Calculated properties

Calculations on a (001) film of RuCoSi2 (about 9 Å thick, with Pd for the outermost Ru) with DFT (PBEsol) yield a DOS near E_F (about ±0.2 eV) of 0.638 states/eV per atom.